First-principles data

[r2SCAN meta-GGA] tetragonal SrSi2Ge (P4/mmm, tetragonal), pressurized to 0.5 GPa: volume = 20.7 Å^3/atom
[DFT (PBEsol)] monoclinic ordered Hf0.5Ti0.5GeO4 (Pm, monoclinic): theoretical band gap = 3.48 eV